According to PET-OMat-S (machine-learned potential), CaV$_2$O$_4$ (No. 227) has a minimum optical phonon frequency ω$_{min}$ at the Γ point (imaginary modes negative) of -83.33 cm^-1.

According to PET-MAD-S 1.6 (machine-learned potential), SrMg$_2$In$_2$ (No. 139) (remark: doubtful: it relaxed to a cell whose proportions differ from the given one's by over 8%) has a minimum optical phonon frequency ω$_{min}$ at the Γ point (imaginary modes negative) of -29.48 cm^-1.

According to PET-MAD-S 1.6 (machine-learned potential), AgBeAs (No. 194) has a minimum optical phonon frequency ω$_{min}$ at the Γ point (imaginary modes negative) of -61.52 cm^-1.

According to DFT (PBEsol), AgSnGaF$_6$ (No. 149) (-2% (11-20) biaxial strain) has a minimum optical phonon frequency ω$_{min}$ at the Γ point (imaginary modes negative) of -35.00 cm^-1, an average high-frequency dielectric constant of 3.174 and an orientationally averaged refractive index in the long-wavelength limit of 1.782.

According to DFT (r2SCAN), Cs4AuCuAs2 (C2/m) (at 4 GPa) has a minimum optical phonon frequency ω$_{min}$ at the Γ point (imaginary modes negative) of 45.03 cm^-1.

According to MACE-MPA-0 (machine-learned potential), Nb$_5$Fe (No. 123) (+1.6% equibiaxial strain in (001), other strain components zero) has a minimum optical phonon frequency ω$_{min}$ at the Γ point (imaginary modes negative) of 59.73 cm^-1.

According to hybrid DFT (HSE06), Na$_2$ScAsS$_4$ (No. 10) has a minimum optical phonon frequency ω$_{min}$ at the Γ point (imaginary modes negative) of -118.6 cm^-1.

At the DFT (r2SCAN) level, Hf$_2$VAu (No. 123) shows a minimum optical phonon frequency ω$_{min}$ at the Γ point (imaginary modes negative) of 96.18 cm^-1.

According to DFT (PBEsol), MnRhCoSi (No. 216) has a minimum optical phonon frequency ω$_{min}$ at the Γ point (imaginary modes negative) of 226.8 cm^-1.

According to DFT (PBEsol), Mg$_3$Y$_6$Cu$_2$Ni (No. 65) (+1% equibiaxial strain in (010), other strain components zero) has a minimum optical phonon frequency ω$_{min}$ at the Γ point (imaginary modes negative) of 58.76 cm^-1.

At the MACE-MPA-0 (machine-learned potential) level, Sr$_2$ScSbO$_6$ (No. 87) shows a minimum optical phonon frequency ω$_{min}$ at the Γ point (imaginary modes negative) of -59.88 cm^-1.

At the PET-OMat-S (machine-learned potential) level, ScNiAl (P63/mmc) shows a minimum optical phonon frequency ω$_{min}$ at the Γ point (imaginary modes negative) of 83.56 cm^-1.

At the DFT (PBEsol) level, MnCoPtNi (No. 47) (+1.5% equibiaxial strain in (001), other strain components zero) shows a minimum optical phonon frequency ω$_{min}$ at the Γ point (imaginary modes negative) of 148.9 cm^-1.

According to DFT (PBEsol), AlIn$_3$N$_2$PAs (No. 1) (uniaxial strain ε = -2% along [001]) has a minimum optical phonon frequency ω$_{min}$ at the Γ point (imaginary modes negative) of 74.91 cm^-1.

According to DFT (PBEsol), La$_2$NiP$_2$ (No. 139) (-1.5% (100) biaxial strain) has a minimum optical phonon frequency ω$_{min}$ at the Γ point (imaginary modes negative) of 53.81 cm^-1.

According to HISS, TaIrTiAl (No. 216) (remark: not the ground state) has a minimum optical phonon frequency ω$_{min}$ at the Γ point (imaginary modes negative) of 155.3 cm^-1.

At the DFT (PBEsol) level, Ta$_2$GaC (No. 160) shows a minimum optical phonon frequency ω$_{min}$ at the Γ point (imaginary modes negative) of 110.2 cm^-1.

At the r²SCAN+D3(BJ) level, 3R-NbS$_2$ (-1% (0001) biaxial strain) shows a minimum optical phonon frequency ω$_{min}$ at the Γ point (imaginary modes negative) of 224.3 cm^-1.

At the hybrid DFT (HSE06) level, CdAuSn (No. 216) (fixed AgAuSn cell) shows a minimum optical phonon frequency ω$_{min}$ at the Γ point (imaginary modes negative) of 120.6 cm^-1.

At the DFT (PBEsol) level, Ti6SeO5 (P-62m) (+1% biaxial strain in the (10-10) plane) shows a minimum optical phonon frequency ω$_{min}$ at the Γ point (imaginary modes negative) of 166.8 cm^-1.

According to DFT (PBEsol), Sn7Se5Te2 (R-3m) has a minimum optical phonon frequency ω$_{min}$ at the Γ point (imaginary modes negative) of 24.92 cm^-1.

At the DFT (PBEsol) level, Cs2KZrOH5 (I4mm) (+1% uniaxial strain along [100]) shows a minimum optical phonon frequency ω$_{min}$ at the Γ point (imaginary modes negative) of -109.9 cm^-1, an average high-frequency dielectric constant of 3.326 and an orientationally averaged refractive index in the long-wavelength limit of 1.824.

According to hybrid DFT (HSE06), alpha-AgGaO2 (R-3m) (+2% uniaxial strain along [11-20]) has a minimum optical phonon frequency ω$_{min}$ at the Γ point (imaginary modes negative) of 81.87 cm^-1.

According to DFT (PBEsol), Cd3GeN (Pm-3m) has a minimum optical phonon frequency ω$_{min}$ at the Γ point (imaginary modes negative) of -33.97 cm^-1.

According to DFT (PBEsol), SiS$_2$ (No. 58) has a minimum optical phonon frequency ω$_{min}$ at the Γ point (imaginary modes negative) of -73.44 cm^-1.

According to DFT (PBEsol), ordered MgSe$_{0.5}$Te$_{0.5}$ (No. 123) has a minimum optical phonon frequency ω$_{min}$ at the Γ point (imaginary modes negative) of 38.97 cm^-1.

According to DFT (r2SCAN), CsAcTe$_2$ (No. 194) has a minimum optical phonon frequency ω$_{min}$ at the Γ point (imaginary modes negative) of 22.55 cm^-1, an average high-frequency dielectric constant of 5.013, an orientationally averaged refractive index in the long-wavelength limit of 2.239 and an extraordinary minus ordinary refractive index of -0.202.

At the rVV10 level, PSF$_3$ (No. 31) shows a minimum optical phonon frequency ω$_{min}$ at the Γ point (imaginary modes negative) of 37.47 cm^-1.

According to DFT (PBEsol), PtAuBi$_3$ (No. 11) has a minimum optical phonon frequency ω$_{min}$ at the Γ point (imaginary modes negative) of 31.15 cm^-1.

At the DFT (PBEsol) level, Cu$_3$Au$_2$Sn (No. 12) (-1% (010) biaxial strain) shows a minimum optical phonon frequency ω$_{min}$ at the Γ point (imaginary modes negative) of 71.52 cm^-1.

At the PET-OMat-S (machine-learned potential) level, KCaBr$_3$ (No. 63) (-1.5% (001) biaxial strain) shows a minimum optical phonon frequency ω$_{min}$ at the Γ point (imaginary modes negative) of 38.01 cm^-1.

According to EAM (force field), Pt$_3$Ag$_2$Cu (No. 164) has a minimum optical phonon frequency ω$_{min}$ at the Γ point (imaginary modes negative) of 34.27 cm^-1.